Computed values

r2SCAN+rVV10 run on substrate-free TiO2 film (tetragonal rutile, P42/mnm) with (110) orientation and 6 layers of cations, 2×1, no adsorbates, 2 Lu_Ti + 1 V_O / 38 Å², dopants mid-film (remark: not checked against measurements) finished: solution energy (taking up bixbyite Lu2O3 and giving off rutile TiO2) = 1.226 eV per Lu, doping-induced change in vacuum-level offset (absolute value) = 0.90 eV